Calculated properties

tetragonal Ga1 Ni1 Pt2 (P4/mmm) was studied in MACE-MPA-0 (machine-learned potential), where its elastic constant C44 equals 87.49 GPa, its Poisson's ratio (Hill average) equals 0.336, its longitudinal speed of sound in a polycrystal equals 4.391 km/s, its transverse speed of sound in a polycrystal equals 2.182 km/s and its elastic Debye temperature equals 302.1 K.
Within MACE-MPA-0 (machine-learned potential), Mo2RuAl3 (P63/mmc) is found to have an elastic constant C44 of 77.94 GPa, a Poisson's ratio (Hill average) of 0.309, a longitudinal speed of sound in a polycrystal of 6.370 km/s, a transverse speed of sound in a polycrystal of 3.351 km/s and an elastic Debye temperature of 456.1 K.
trigonal Ca1 O6 Rh2 (P-31m) was studied in MACE-MPA-0 (machine-learned potential), where its elastic constant C44 equals 31.00 GPa, its Poisson's ratio (Hill average) equals 0.323, its longitudinal speed of sound in a polycrystal equals 5.458 km/s, its transverse speed of sound in a polycrystal equals 2.792 km/s and its elastic Debye temperature equals 393.7 K.
Within PET-OMat-S (machine-learned potential), tetragonal ordered Ta₀.₅Nb₂.₅Fe (I4/mmm) is found to have an elastic constant C44 of 42.49 GPa, a Poisson's ratio (Hill average) of 0.391, a longitudinal speed of sound in a polycrystal of 5.084 km/s, a transverse speed of sound in a polycrystal of 2.155 km/s and an elastic Debye temperature of 284.9 K.
Within SevenNet-l3i5 (machine-learned potential), rhombohedral Cd4 S6 Se1 Zn3 (R3m) is found to have an elastic constant C44 of 14.28 GPa, a Poisson's ratio (Hill average) of 0.362, a longitudinal speed of sound in a polycrystal of 4.202 km/s, a transverse speed of sound in a polycrystal of 1.955 km/s and an elastic Debye temperature of 227.2 K.
Ag4Cl3Br (I-42m) was studied in MACE-MPA-0 (machine-learned potential), where its elastic constant C44 equals 6.09 GPa and its Poisson's ratio (Hill average) equals 0.452.
Within PBEsol, cubic In2 Ni1 (Fm-3m) is found to have an elastic constant C44 of 37.32 GPa, a Poisson's ratio (Hill average) of 0.311, a longitudinal speed of sound in a polycrystal of 4.209 km/s, a transverse speed of sound in a polycrystal of 2.204 km/s and an elastic Debye temperature of 274.2 K.
tetragonal In1 Pd1 Zr2 (P4/mmm) was studied in SevenNet-l3i5 (machine-learned potential), where its elastic constant C44 equals 30.67 GPa, its Poisson's ratio (Hill average) equals 0.338, its longitudinal speed of sound in a polycrystal equals 3.791 km/s, its transverse speed of sound in a polycrystal equals 1.874 km/s and its elastic Debye temperature equals 227.3 K.
Within EAM (force field), tetragonal Fe1 Mg1 Pt2 (P4/mmm) (remark: doubtful: it relaxed to a cell whose proportions differ from the given one's by over 8%) is found to have an elastic constant C44 of 30.09 GPa, a Poisson's ratio (Hill average) of 0.365, a longitudinal speed of sound in a polycrystal of 3.712 km/s, a transverse speed of sound in a polycrystal of 1.709 km/s and an elastic Debye temperature of 231.9 K.
tetragonal Ba1 N2 Ti1 (P4/nmm) was studied in PET-OMAD-S (machine-learned potential), where its elastic constant C44 equals 43.35 GPa, its Poisson's ratio (Hill average) equals 0.302, its longitudinal speed of sound in a polycrystal equals 5.503 km/s, its transverse speed of sound in a polycrystal equals 2.932 km/s and its elastic Debye temperature equals 390.0 K.
Ca2Ir3As (R-3m) was studied in SevenNet-l3i5 (machine-learned potential), where its elastic constant C44 equals 25.37 GPa, its Poisson's ratio (Hill average) equals 0.334, its longitudinal speed of sound in a polycrystal equals 3.905 km/s, its transverse speed of sound in a polycrystal equals 1.950 km/s and its elastic Debye temperature equals 247.3 K.
YInCO (R-3m) was studied in MACE-MPA-0 (machine-learned potential), where its elastic constant C44 equals 39.81 GPa, its Poisson's ratio (Hill average) equals 0.309, its longitudinal speed of sound in a polycrystal equals 5.778 km/s, its transverse speed of sound in a polycrystal equals 3.036 km/s and its elastic Debye temperature equals 398.2 K.
rhombohedral Ca2 Pt3 Sb1 (R-3m) was studied in MACE-MPA-0 (machine-learned potential), where its elastic constant C44 equals 30.52 GPa, its Poisson's ratio (Hill average) equals 0.315, its longitudinal speed of sound in a polycrystal equals 3.814 km/s, its transverse speed of sound in a polycrystal equals 1.981 km/s and its elastic Debye temperature equals 241.7 K.
tetragonal Mo1 Rh1 Ta1 Ti1 (P4mm) was studied in PET-OMat-S (machine-learned potential), where its elastic constant C44 equals 61.56 GPa, its Poisson's ratio (Hill average) equals 0.336, its longitudinal speed of sound in a polycrystal equals 5.186 km/s, its transverse speed of sound in a polycrystal equals 2.579 km/s and its elastic Debye temperature equals 342.1 K.
Within PET-OMAD-S (machine-learned potential), trigonal hafnium ditelluride (HfTe₂) (P-3m1) is found to have an elastic constant C44 of 16.13 GPa, a highest zone-centre vibration of the computed cell of 184.3 cm⁻¹, a Poisson's ratio (Hill average) of 0.202, a longitudinal speed of sound in a polycrystal of 2.561 km/s, a transverse speed of sound in a polycrystal of 1.566 km/s and an elastic Debye temperature of 167.6 K.
Within SevenNet-l3i5+D3(BJ) (machine-learned potential), tetragonal ordered Sr₀.₈Ba₀.₂S (I4/mmm) is found to have an elastic constant C44 of 18.36 GPa, a Poisson's ratio (Hill average) of 0.276, a longitudinal speed of sound in a polycrystal of 4.665 km/s, a transverse speed of sound in a polycrystal of 2.595 km/s and an elastic Debye temperature of 283.0 K.
trigonal O6 Te1 Ti1 Zn1 (P312) was studied in SevenNet-0 (machine-learned potential), where its elastic constant C44 equals 25.19 GPa, its Poisson's ratio (Hill average) equals 0.347, its longitudinal speed of sound in a polycrystal equals 5.552 km/s, its transverse speed of sound in a polycrystal equals 2.685 km/s and its elastic Debye temperature equals 396.9 K.
MgSr2Zn (Fm-3m) was studied in HISS, where its elastic constant C44 equals 17.94 GPa, its Poisson's ratio (Hill average) equals 0.225, its longitudinal speed of sound in a polycrystal equals 3.498 km/s, its transverse speed of sound in a polycrystal equals 2.084 km/s and its elastic Debye temperature equals 211.7 K.
Within PET-OMat-S (machine-learned potential), trigonal Mo1 Nb1 Ti4 (P3m1) is found to have an elastic constant C44 of 22.54 GPa, a Poisson's ratio (Hill average) of 0.442, a longitudinal speed of sound in a polycrystal of 4.921 km/s, a transverse speed of sound in a polycrystal of 1.582 km/s and an elastic Debye temperature of 209.4 K.
Within MACE-MPA-0 (machine-learned potential), tetragonal Co1 N1 Pd1 Zn2 (P4/mmm) is found to have an elastic constant C44 of 36.45 GPa, a Poisson's ratio (Hill average) of 0.378, a longitudinal speed of sound in a polycrystal of 4.687 km/s, a transverse speed of sound in a polycrystal of 2.075 km/s and an elastic Debye temperature of 300.8 K.
cubic As1 Au1 Ca1 Sr1 (F-43m) was studied in BEEF-vdW, where its elastic constant C44 equals 14.74 GPa, its Poisson's ratio (Hill average) equals 0.267, its longitudinal speed of sound in a polycrystal equals 3.430 km/s, its transverse speed of sound in a polycrystal equals 1.933 km/s and its elastic Debye temperature equals 214.0 K.
rhombohedral ordered Hg₀.₂₅Zn₀.₇₅Se₀.₅Te₀.₅ (R3m) was studied in MACE-MPA-0 (machine-learned potential), where its elastic constant C44 equals 15.92 GPa, its Poisson's ratio (Hill average) equals 0.319, its longitudinal speed of sound in a polycrystal equals 3.406 km/s, its transverse speed of sound in a polycrystal equals 1.755 km/s and its elastic Debye temperature equals 191.8 K.
Within PBEsol, Y2CuIn (Fm-3m) is found to have an elastic constant C44 of 38.14 GPa, a Poisson's ratio (Hill average) of 0.313, a longitudinal speed of sound in a polycrystal of 4.145 km/s, a transverse speed of sound in a polycrystal of 2.162 km/s and an elastic Debye temperature of 252.2 K.
Within PET-OMAD-S (machine-learned potential), tetragonal Hf5 Ta2 (I4/mmm) is found to have an elastic constant C44 of 41.01 GPa, a Poisson's ratio (Hill average) of 0.369, a longitudinal speed of sound in a polycrystal of 3.070 km/s, a transverse speed of sound in a polycrystal of 1.398 km/s and an elastic Debye temperature of 171.5 K.